## zinc-blende InP (space group F-43m), O on P's site next to Si on In's site, charge 0, Cs symmetry, atom: the defect's O, with 1 Si and 1 In as neighbours
r2SCAN results
highest single-atom vibrational wavenumber with all other atoms frozen: 720 cm^-1
Einstein-oscillator wavenumber ν̃_E for one atom vibrating along its second-stiffest axis in an otherwise rigid lattice: 226 cm^-1
single-atom vibrational frequency in the softest direction with all other atoms frozen: 210 cm^-1

## 4H-SiC, P_{C}-V_{Si} associate, 4H polytype, charge -3, C3v symmetry, atom: the defect's P, with 3 Si as neighbours
PBEsol at r2SCAN's lattice results
highest single-atom vibrational wavenumber with all other atoms frozen: 379 cm^-1

## 2H-AlN, O_{N}-V_{Al} associate, charge -1, C1 but nearly Cs symmetry, atom: the defect's O, with 3 Al as neighbours
r2SCAN results
highest single-atom vibrational wavenumber with all other atoms frozen: 622 cm^-1
Einstein-oscillator wavenumber ν̃_E for one atom vibrating along its second-stiffest axis in an otherwise rigid lattice: 593 cm^-1
single-atom vibrational frequency in the softest direction with all other atoms frozen: 374 cm^-1

## cubic GaP, O_{P}, charge -1, Cs symmetry, atom: the defect's O, with 3 Ga as neighbours
r2SCAN results
highest single-atom vibrational wavenumber with all other atoms frozen: 513 cm^-1
Einstein-oscillator wavenumber ν̃_E for one atom vibrating along its second-stiffest axis in an otherwise rigid lattice: 359 cm^-1
single-atom vibrational frequency in the softest direction with all other atoms frozen: 193 cm^-1